Simulation summary

1. gas-phase reaction [SiH2]2 → 2 SiH2: a collision-limit estimate on CCSD(T)//PBE0-D3(BJ) (remark: not checked against measurements) log10 of the upper limit to the high-pressure-limit rate constant (s⁻¹) at 200 °C -10.6, log10 of the upper limit to the high-pressure-limit rate constant (s⁻¹) at 300 °C -5.8, log10 of the upper limit to the high-pressure-limit rate constant (s⁻¹) at 400 °C -2.5
2. the gas-phase reaction Se(SiMe3)Cl → SeCl + SiMe3: a collision-limit estimate on r²SCAN-D4//PBE0-D3(BJ) (remark: not checked against measurements) log10 of the upper limit to the high-pressure-limit rate constant (s⁻¹) at 200 °C -16.3, log10 of the upper limit to the high-pressure-limit rate constant (s⁻¹) at 300 °C -10.3, log10 of the upper limit to the high-pressure-limit rate constant (s⁻¹) at 400 °C -6.1
3. the gas-phase reaction GaH2(NEtMe) → GaH2 + NEtMe: a collision-limit estimate on CCSD(T)//PBE0-D3(BJ) (remark: not checked against measurements) log10 of the upper limit to the high-pressure-limit rate constant (s⁻¹) at 200 °C -19.5, log10 of the upper limit to the high-pressure-limit rate constant (s⁻¹) at 300 °C -12.9, log10 of the upper limit to the high-pressure-limit rate constant (s⁻¹) at 400 °C -8.2
4. gas-phase reaction Ge(NMe2)3(OiPr) → Ge(NMe2)3 + OiPr: a collision-limit estimate on CCSD(T)//PBE0-D3(BJ) (remark: not checked against measurements) log10 of the upper limit to the high-pressure-limit rate constant (s⁻¹) at 200 °C -23.7, log10 of the upper limit to the high-pressure-limit rate constant (s⁻¹) at 300 °C -16.0, log10 of the upper limit to the high-pressure-limit rate constant (s⁻¹) at 400 °C -10.6
5. gas-phase reaction ZrCl3(OtBu) → ZrCl2(OtBu) + Cl: a collision-limit estimate on ωB97M(2)//PBE0-D3(BJ) (remark: not checked against measurements) log10 of the upper limit to the high-pressure-limit rate constant (s⁻¹) at 200 °C -36.3, log10 of the upper limit to the high-pressure-limit rate constant (s⁻¹) at 300 °C -26.9, log10 of the upper limit to the high-pressure-limit rate constant (s⁻¹) at 400 °C -20.4
6. the gas-phase reaction BCl2(NiPr2) → BCl2 + NiPr2: a collision-limit estimate on ωB97M(2)//PBE0-D3(BJ) (remark: not checked against measurements) log10 of the upper limit to the high-pressure-limit rate constant (s⁻¹) at 200 °C -36.4, log10 of the upper limit to the high-pressure-limit rate constant (s⁻¹) at 300 °C -26.5, log10 of the upper limit to the high-pressure-limit rate constant (s⁻¹) at 400 °C -19.5
7. gas-phase reaction [Ca(NMe2)2]2 → 2 Ca(NMe2)2: a collision-limit estimate on ωB97M-V//PBE0-D3(BJ) (remark: not checked against measurements) log10 of the upper limit to the high-pressure-limit rate constant (s⁻¹) at 200 °C -10.6, log10 of the upper limit to the high-pressure-limit rate constant (s⁻¹) at 300 °C -5.4, log10 of the upper limit to the high-pressure-limit rate constant (s⁻¹) at 400 °C -1.8
8. gas-phase reaction Mn(iPr-fmd)2 → Mn(iPr-fmd) + iPr-fmd, iPr-fmd: N,N'-diisopropylformamidinato: a collision-limit estimate on ωB97M(2)//PBE0-D3(BJ) (remark: not checked against measurements) log10 of the upper limit to the high-pressure-limit rate constant (s⁻¹) at 200 °C -22.8, log10 of the upper limit to the high-pressure-limit rate constant (s⁻¹) at 300 °C -15.1, log10 of the upper limit to the high-pressure-limit rate constant (s⁻¹) at 400 °C -9.7